Computed values

1. ordered W<sub>0.5</sub>Mo<sub>0.5</sub>Si<sub>2</sub> [P4/mmm], (110) slab, 6.8 Å film: PBEsol work function 4.33 eV
2. CrSeTe [P3m1], atomically thin sheet, 2 layers: PBEsol (remark: doubtful) work function 5.04 eV
3. ordered Hf<sub>0.5</sub>Zr<sub>0.5</sub>Si<sub>2</sub> [Pmma], (100) slab, 3.7 Å film: vdW-DF-C09 work function 4.14 eV
4. BiHfZn [P4/mmm], (110) slab, 9.1 Å film: r2SCAN (remark: doubtful: the cells may differ in a second way, such as a distortion that only some of them made, so their differences needn't come from the stated change) work function 4.24 eV